{"formula": "cubic BP", "case": "Mg at the B position, charge -1, no free-carrier scattering, 1e20 defects/cm³", "xc": "HSE06 (partly with r2SCAN force constants) + T-matrix and Boltzmann transport", "remark": "the same calculation in r2SCAN missed its lab check on dopants that give free carriers", "lattice thermal conductivity at 300 K (with only the defect's mass change) [W/(m K)]": 432, "lattice thermal conductivity at 300 K (with only the defect's force-constant change) [W/(m K)]": 189}